{"formula": "AgPdZr (110) surface", "sg": "I4mm", "case": "7.4 Å slab", "xc": "PET-OMAD-S (machine-learned potential)", "surface energy [J/m²]": 1.46}
{"formula": "MoVAs₄ (010) surface", "sg": "Cm", "case": "8.2 Å slab", "xc": "HSE06", "calculated band gap [eV]": 0.00}
{"formula": "ilmenite TiNiO₃", "case": "As at the Ni position, 1 of 8 replaced", "xc": "r²SCAN+rVV10", "remark": "not the ground state", "substitution energy [eV]": 2.72}
{"formula": "MgCaP", "sg": "I4/mmm", "case": "Zn at the Mg position, 1 of 10 replaced", "xc": "vdW-DF3-opt2", "remark": "doubtful: it includes the strain energy of another functional's geometry", "substitution energy [eV]": 0.39}